Zr3IrN in Cmcm by DFT (r2SCAN) → ε2 at 3 eV excluding the intraband (Drude) term 10, ε2 at 5 eV excluding the intraband (Drude) term 10